{"compound": "Sc4IrGa12", "space_group": "Im-3m, #229", "method": "r²SCAN", "modulus of elasticity in shear [GPa]": 55.8, "modulus of elasticity in tension [GPa]": 141, "negative ratio of transverse to axial strain": 0.26, "ρ [g cm⁻³]": 6.97, "K [GPa]": 98.8, "universal anisotropy index A^U": 0.04}